We ran r2SCAN meta-GGA on a neutral iridium vacancy (site 2 of 2) in Nb-Ir-Zn compound Nb5Ir4Zn in P4/mmm (40-atom supercell, elemental reference states) and found that its energy of formation is 3.07 eV. When a neutral platinum vacancy (next to 3 La and 6 Sn) in La-Pt-Sn compound LaPtSn in P31m (27-atom supercell, elemental reference states) is calculated with PET-OMAD-S (machine-learned potential), the energy of formation is 2.06 eV. When a neutral Al vacancy (site 1 of 2) in HfZr2Rh2NiAl3 in Cm (27-atom cell, from the pure elements) is calculated with optB88-vdW (remark: doubtful: it includes the strain energy of another functional's geometry), the energy of formation is 2.61 eV. We ran r2SCAN meta-GGA on a neutral Ni vacancy in NiCN2 in Cmcm (32-atom cell, from the pure elements) (remark: doubtful: it includes the strain energy of another functional's geometry) and found that its energy of formation is 2.59 eV. We ran DFT (PBEsol) on a neutral titanium vacancy (7-fold site) in Ti-Sn compound Ti5Sn4 in P63/mcm (supercell size: 36 atoms, chemical potential limit: Ti-rich) and found that its energy of formation is 1.44 eV. When the neutral cadmium self-interstitial in Cd4Zn3S6Se in R3m (42-atom supercell, elemental reference states) is calculated with r2SCAN meta-GGA, the energy of formation is 2.39 eV. We ran HSE06 hybrid DFT on the neutral indium self-interstitial in In2Ga6N7Sb in Pm (32-atom supercell, elemental reference states) (remark: doubtful: it includes the strain energy of another functional's geometry) and found that its energy of formation is 0.42 eV. When a neutral zinc vacancy (next to 6 Sc and 3 Zn) in Sc-Zn compound ScZn2 in P-62m (supercell size: 27 atoms, chemical potential limit: Sc-rich) is calculated with vdW-DF3-opt2 (remark: doubtful: it includes the strain energy of another functional's geometry), the energy of formation is 0.98 eV. When a neutral fluorine vacancy (1-fold site) in Pb7F12Cl2 in P-6 (42-atom supercell, elemental reference states) is calculated with r²SCAN+rVV10, the energy of formation is 5.40 eV. We ran HSE06 hybrid DFT on a neutral magnesium vacancy (site 2 of 2) in magnesium hafnium tantalum nitride (Mg3Hf2TaN6) in C2/m (36-atom supercell, elemental reference states) (remark: doubtful: it includes the strain energy of another functional's geometry) and found that its energy of formation is 1.78 eV. When the neutral bromine self-interstitial in cesium magnesium bromide (CsMgBr3) in P63/mmc (30-atom supercell, elemental reference states) is calculated with SevenNet-l3i5 (machine-learned potential), the energy of formation is 0.88 eV. We ran DFT (PBEsol) on a neutral B vacancy in CaPt6B2 in P-31m (27-atom cell, from the pure elements) and found that its energy of formation is 2.00 eV. We ran optB88-vdW on a neutral iridium-on-aluminum antisite (next to 3 Al and 3 Ir) in Ca-Ir-Al compound Ca2Ir2Al3 in C2/m (28-atom supercell, elemental reference states) (remark: doubtful: it includes the strain energy of another functional's geometry) and found that its energy of formation is 1.42 eV. We ran HSE06 hybrid DFT on a neutral La interstitial in LaZnSi in I-4m2 (30-atom cell, from the pure elements) (remark: doubtful: it includes the strain energy of another functional's geometry) and found that its energy of formation is 3.29 eV. When neutral interstitial carbon in Ta5BGe3 in P63/mcm (36-atom supercell, elemental reference states) is calculated with HSE06 hybrid DFT (remark: doubtful: it includes the strain energy of another functional's geometry), the energy of formation is 2.69 eV. When a neutral carbon vacancy (site 2 of 3) in Ti6C5F in C2/m (36-atom supercell, elemental reference states) is calculated with r²SCAN+rVV10, the energy of formation is 2.37 eV. We ran SevenNet-0 (machine-learned potential) on a neutral copper-on-aluminum antisite (next to 10 Al, 1 Cu and 1 Mo) in Mo-Cu-Al compound MoCuAl10 in P-1 (36-atom supercell, elemental reference states) and found that its energy of formation is -0.19 eV. When a neutral boron vacancy in niobium indium gallium boride (Nb4InGaB2) in P-6m2 (32-atom supercell, elemental reference states) is calculated with r²SCAN+D3(BJ)-ATM, the energy of formation is 3.31 eV. When the neutral aluminum self-interstitial in gallium aluminum arsenide (Ga2Al5As7) in Imm2 (28-atom supercell, elemental reference states) is calculated with HSE06 hybrid DFT (remark: doubtful: it includes the strain energy of another functional's geometry), the energy of formation is 3.49 eV. When the neutral barium self-interstitial in Ba-Sr-Au compound Ba2Sr6Au in Fm-3m (36-atom supercell, elemental reference states) is calculated with mBEEF (remark: doubtful: it includes the strain energy of another functional's geometry), the energy of formation is 1.92 eV. When a neutral titanium-on-tantalum antisite in titanium tantalum silicide (TiTaSi) in P31m (27-atom supercell, elemental reference states) is calculated with HSE06 hybrid DFT (remark: doubtful: it includes the strain energy of another functional's geometry), the energy of formation is -0.35 eV. When a neutral palladium-on-platinum antisite (site 1 of 2) in Ti-Pt-Pd compound Ti5Pt4Pd in P4/mmm (40-atom supercell, elemental reference states) is calculated with BEEF-vdW (remark: doubtful: it includes the strain energy of another functional's geometry), the energy of formation is 0.71 eV. When a neutral cobalt-on-zirconium antisite in Hf-Zr-Co-In compound Hf2Zr2Co2In5 in P2/m (33-atom supercell, elemental reference states) is calculated with HSE06 hybrid DFT (remark: doubtful: it includes the strain energy of another functional's geometry), the energy of formation is -0.14 eV. When the neutral gallium self-interstitial in indium gallium aluminum nitride (InGa3Al2N6) in C222 (24-atom supercell, elemental reference states) is calculated with r²SCAN+D3(BJ)-ATM, the energy of formation is 8.22 eV.